Calculated properties

GGA-PBEsol gives diffusion of the Al self-interstitial along the metastable form of the Σ5 (310)[001] symmetric tilt grain boundary in θ-CuAl2 (remark: not checked against measurements; metastable, as the host can rebuild around the defect; the defect's lowest form includes an antisite, and might come apart) a segregation energy referenced to the identical defect in bulk CuAl2 (negative values favor segregation) of -1.39 eV.
GGA-PBEsol gives diffusion of the Cu vacancy along the metastable form of the coincidence interface of Al-terminated θ-CuAl2(001) with Ta-terminated WC-type TaN(0001) (matched at 3:15 surface cells, rotated by 15°, TaN strained by 0.1% and -3.7%) (remark: the same calculation in r2SCAN missed its lab check; an idealized interface; the clean interface may be only metastable) a segregation energy referenced to the identical defect in bulk CuAl2 (negative values favor segregation) of -0.91 eV.